Simulation summary

At the GFN1-xTB (tight binding) level, Si3Ge4 [C2/m, No. 12] (at 2 GPa) shows a harmonic mean of the directional hole effective masses of 0.170 m_e.